DFT results

Task: estimate the AM05 result for CaSrBaF6 [No. 44] (remark: doubtful: it includes the strain energy of another functional's geometry).
Answer: energy of mixing ΔE_mix (reference states: Ba2CaF6 and Sr2CaF6, both in space group Immm) 9.151 meV/atom